Within HSE06+D3, orthorhombic K2HgTiO4 (space group Pnma) is found to have a calculated least direct gap of 4.13 eV, a calculated band gap with spin-orbit coupling of 3.78 eV, a density of 4.93 g/cm³ and an energy above competing phases of 136 meV/atom.
orthorhombic Cs4GaAlSb4 (space group Pnma) (temperature: 300) was studied in Boltzmann equation in PET-MAD, on a structure that the potential relaxed and DFT didn't, where its share of the lattice thermal conductivity that is tunnelling between modes at 300 K by the Boltzmann equation in a learned potential equals 30.54 %, its share of the heat-carrying phonons' scattering that is by four-phonon collisions at 300 K by the Boltzmann equation in a learned potential equals 20.6 %, its free path beyond which half of the heat is carried at 300 K by the Boltzmann equation in a learned potential equals 9.3 nm, its lattice thermal conductivity along a at 300 K by the Boltzmann equation in a learned potential equals 0.23 W/(m K), its lattice thermal conductivity along b at 300 K by the Boltzmann equation in a learned potential equals 0.27 W/(m K) and its lattice thermal conductivity along c at 300 K by the Boltzmann equation in a learned potential equals 0.31 W/(m K).
Within DFT-r2SCAN, cubic NaFe4P12 (space group Im-3) is found to have a largest atomic moment of 0.69 μB, a magnetisation of 0.13 T, a size of the spin polarisation at Fermi level of 84 % and a lead of parallel spins over the best other order of 10 meV per magnetic atom.
Within r2SCANh, trigonal YHfTaO6 (space group P312) is found to have a magnetic moment of 0.0 μB per atom.
Within r2SCAN+rVV10, the (210) face of orthorhombic HgCd3Se4 (space group Pmn21) is found to have a surface energy of 0.4 J/m².
Within DFT-r2SCAN, the (001) face of orthorhombic MgCu6Ga6 (space group Immm) is found to have a surface energy of 1.0 J/m².
cubic K2WO3(TeO3) (space group P213) was studied in DFT-HSE06, where its formation energy equals -1.8 eV per atom.
Within DFT-r2SCAN, tetragonal Sr4HgSi (space group I4mm) is found to have a density of 4.32 g/cm³, an energy above competing phases of 128 meV/atom, a cohesive energy of 2.36 eV/atom and a states at Fermi level of 0.44 per eV per atom.
Within r2SCAN+rVV10, monoclinic ScBr2Cl (space group C2/m) is found to have a density of 3.52 g/cm³, an energy above competing phases of 34 meV/atom and a cohesive energy of 4.23 eV/atom.
The (100) face of cubic MgO2 (space group Pa-3) was studied in DFT-r2SCAN, where its surface energy equals 1.0 J/m².
orthorhombic Ni2(SeO3)F2 (space group Pnma) (temperature: 300) was studied in DFT-HSE06, where its share of the heat-carrying phonons' scattering that is by four-phonon collisions at 300 K by the Boltzmann equation in HSE06 equals 3.9 % and its free path beyond which half of the heat is carried at 300 K by the Boltzmann equation in HSE06 equals 36.9 nm.
Within DFT-r2SCAN, rhombohedral Ba4SrO4 (space group R-3m) is found to have a least plasma energy over polarisations of 1.33 eV, a ratio of the second-greatest to the greatest of the three principal plasma energies of 1, a share of sunlight that a flat surface absorbs of 70 %, a transmittance of daylight through a film 200 nm thick of 11 %, a plasmonic quality −ε1/ε2 at 555 nm of 0.00 and a reflectance at 555 nm of 7 %.